Zr2N (#164), neutral interstitial C atom, 27 atoms/cell by HSE06 hybrid DFT → average DOS within approximately ±0.4 eV of the Fermi level 0.500 states/eV per atom
XA-type Mn2CoGa (1 1 0), thickness t = 6.0 Å by PBEsol+DMFT → largest paramagnetic-state d-shell local moment at long times 3.428 μ_B, max. instantaneous d moment 3.594 μ_B